{"formula": "AgGa2AsSe2", "sg": "I-4m2", "case": "Sn substituting for Ga, 1 in 10", "xc": "SOGGA", "remark": "doubtful: the moment doesn't fit the electron count, so bands are partly filled on this k-mesh", "net spin magnetization integrated over the cell [μB]": 0.749, "highest spin magnetic moment among all atomic sites [μB]": 0.123}
{"formula": "zircon (ZrSiO4)", "case": "Cd_Zr, 1 in 6", "xc": "BEEF-vdW", "remark": "doubtful: the moment doesn't fit the electron count, so bands are partly filled on this k-mesh", "net spin magnetization integrated over the cell [μB]": 1.797, "highest spin magnetic moment among all atomic sites [μB]": 0.139}
{"formula": "orthorhombic LaYO3", "case": "Ba_Y, 12.5% Ba", "xc": "SCAN+rVV10", "net spin magnetization integrated over the cell [μB]": 0.999, "highest spin magnetic moment among all atomic sites [μB]": 0.548}
{"formula": "Mg3Cd2HgS6 (magnesium cadmium mercury sulfide)", "sg": "P3m1", "case": "Li_Hg, 1 in 4", "xc": "M06-SX", "remark": "doubtful", "net spin magnetization integrated over the cell [μB]": 0.000, "highest spin magnetic moment among all atomic sites [μB]": 0.000}
{"formula": "perovskite SrFeO3", "case": "Mg_Sr, 1 in 7", "xc": "HSE06", "net spin magnetization integrated over the cell [μB]": 28, "highest spin magnetic moment among all atomic sites [μB]": 3.637}
{"formula": "Br6 Mg1 Rb1 Sb1", "sg": "P312", "case": "Te_Br, 16.7% Te", "xc": "r2SCAN", "remark": "doubtful: the k-mesh, or the interpolation on it, may be too coarse", "net spin magnetization integrated over the cell [μB]": 0.500, "highest spin magnetic moment among all atomic sites [μB]": 0.244}
{"formula": "LiMnBO3", "sg": "P-6", "case": "Zn substituting for Li, 1 in 6", "xc": "PBEsol", "remark": "not the ground state; doubtful: the moment doesn't fit the electron count, so bands are partly filled on this k-mesh", "net spin magnetization integrated over the cell [μB]": 29.5, "highest spin magnetic moment among all atomic sites [μB]": 4.154}
{"formula": "In2Ga3Al3N8", "sg": "R3m", "case": "Cd substituting for Al (site 1 of 3), 16.7% Cd", "xc": "r2SCAN-L", "remark": "doubtful: the moment doesn't fit the electron count, so bands are partly filled on this k-mesh", "net spin magnetization integrated over the cell [μB]": 0.531, "highest spin magnetic moment among all atomic sites [μB]": 0.290}